the gas-phase dissociative electron attachment e⁻ + ZrCpBr → ZrBr + Cp⁻ was studied in ωB97M-V//ωB97X-D3(BJ) (remark: not checked against measurements; a ground state's spin is unsure), where its Eth (thermochemical, 0 K) equals 3.23 eV.

O_i in a-In-Ga-Zn-O (In:Ga:Zn = 5:1:6) (where, in charge state 0, a peroxide bond joins an O lying 2.04 Å from Zn and 2.22 Å from In to an O lying 2.36, 2.44 and 2.47 Å from three In atoms, EF at the conduction band bottom, referenced to half the energy of O2) was studied in DD-PBE0 (remark: a learned potential made the glass; not checked against measurements, and a related check on crystals missed; a single hole may be bound too weakly; one site in one model; includes a lasting rearrangement of the glass), where its ΔEf (charge -1) equals 0.21 eV.

An O atom (bonded to 4 Zn; 3.72 Å from the defect) at an O vacancy holding one H (charge +1; as H on metal; the missing O was bonded to 1 In and 3 Zn; nearest metals Zn at 1.9 Å, In at 1.9 Å, Zn at 2.0 Å, Zn at 3.1 Å and Zn at 3.2 Å) in low-density a-InGaZnO4 model with ρ = 4.75 g·cm⁻³ was studied in r2SCAN (remark: not checked against measurements; a learned potential made the glass; without the cell's charged background, about 0.2 eV higher per unit of positive charge; with the core hole its sign may differ), where its initial-state O 1s binding energy relative to the average for oxygen in the defect-free film equals 0.12 eV and its O 1s binding energy shift without final-state effects, relative to the same atom in the absence of the defect equals 0.10 eV.

Within RPBE ΔSCF on r2SCAN+rVV10 geometries, a surface Co atom (bonded to 9 Co, and to O of the adsorbate; 0.1 Å above the adsorbate-free surface's top heavy atom; one of 6 alike) beside reacted O2 (split into 2 × O (on Co)) on pristine cobalt (0001) substrate (adsorbed at a surface density of 1.19 × 10¹⁴ per cm²) (remark: other products may be lower; about the mean of a spin-split line) is found to have a XPS chemical shift of Co 2p3/2 from the substrate component of 0.03 eV.

Cleavage through a sheet of P on N sites in the (10-10) plane of AlN in P6_3mc (WZ phase, P coverage of the plane 1.62 nm⁻² = 1 per 4 primitive surface cells, cell charge q = 0, interlayer distance at the cut 1.79 Å, both surfaces Al–N terminated) was studied in r2SCAN (remark: not checked against measurements), where its W_sep(with P) − W_sep(pure) per P atom for rigid cleavage equals -1.81 eV, its peak tensile stress in unrelaxed cleavage equals 42.0 GPa and its relative shift of the maximum traction from the pure-crystal value equals -5.6 %.

Within PBEsol on r2SCAN+rVV10 geometries, a free-standing HfO2 slab (parent phase: monoclinic P21/c, orientation: (-111), cation layers: 5) (1 O replaced by 2 F apiece on each surface per 44 Å² cell) (remark: not checked against measurements) is found to have a surface energy σ (mean of both faces, relative to the crystal and free HF and H2O at 0 K) of 0.3 J/m², an energy measured from bulk monoclinic (P21/c) and reservoirs of free HF and H2O at 0 K of 95.2 meV per cation, a reaction energy relative to the bare film per O replaced by 2 F, consuming HF and releasing H2O (negative if favorable) of -2.252 eV and a vacuum-level difference ΔE_vac between the two sides (absolute value) of 0.00 eV.

Within PBE0-D3(BJ)//ωB97X-D3(BJ), the gas-phase dissociation CHFCl2 → CHCl2 + F (remark: not checked against measurements) is found to have a D_0 of 4.48 eV.

a single Mo adatom on W(110) with Co in a quarter of its top layer was studied in transition-state theory on r2SCAN+rVV10 with PBEsol's prefactor (remark: not checked against measurements; the added element's arrangement is assumed), where its adatom hop rate per path along the easy diffusion direction at 25 °C equals 9.3e-06 s⁻¹, its adatom hop rate per path along the easy diffusion direction at 100 °C equals 0.031 s⁻¹, its adatom hop rate per path along the easy diffusion direction at 250 °C equals 320 s⁻¹ and its adatom hop rate per path along the easy diffusion direction at 400 °C equals 54000 s⁻¹.

lutetium-doped wurtzite GaN (25% of cation sites) (cell relaxed to zero stress, single Ga36Lu12N48 SQS, all units switched together via the layered hexagonal phase) was studied in r2SCAN+rVV10, where its mean anion–cation relative displacement equals 1.212 Å and its path-averaged effective charge of an anion equals -3.00 e.

the third transition state in the aqueous cleavage of the Si-O bond of Si(NH2)(OH)2-OSiH3 (a cluster model of silicon oxynitride) by HF2⁻ (3 further explicit waters, etchant at 1 mol/L, associative path; at this point: Si-O breaks) was studied in ωB97M-V/SMD//B3LYP-D4, where its Si-O Wiberg bond order (bond to the leaving group) equals 0.12, its IAO charge on the central Si atom equals 1.93 e and its intrinsic atomic orbital (IAO) charge of the departing oxygen equals -1.03 e.

the SiON wet-etch step in which H3PO4 cleaves the Si-N bond of the model cluster Si(OSiH3)(NH2)2-NHSiH3 in water (3 additional explicit water molecules, 1 M etchant, associative mechanism) was studied in PBE0-D3(BJ)/SMD//B3LYP-D4 (remark: this method missed its lab check), where its ΔG(INT3, adduct) vs. separated reactants at 25 °C equals -44.0 kJ/mol, its ΔG_TS4 relative to the sum of the isolated reactants (H transfer, T = 25 °C) equals -20.6 kJ/mol, its Gibbs free energy of the fourth intermediate (adduct) relative to the separated reactants at 25 °C equals -58.9 kJ/mol, its free-energy difference at 25 °C (fifth transition state, with Si–N cleavage, minus separated reactants) equals -25.9 kJ/mol and its G(product complex) − G(separated reactants) at 25 °C equals -42.7 kJ/mol.

Within r2SCAN, an O atom (bonded to 3 In and 1 Zn; 3.87 Å from the defect) at an O vacancy (charge 0; the missing O was bonded to 3 In and 1 Ga; nearest metals In at 1.4 Å, Ga at 2.1 Å, In at 2.3 Å, In at 2.6 Å and Zn at 3.3 Å) in a-In–Ga–Zn–O with cation ratio In:Ga:Zn = 3:2:1 (remark: not checked against measurements; a learned potential made the glass; it may ionize in a larger cell; with the core hole its sign may differ) is found to have an initial-state O 1s binding energy relative to the average for oxygen in the defect-free film of 0.05 eV and an O 1s binding energy shift without final-state effects, relative to the same atom in the absence of the defect of -0.41 eV.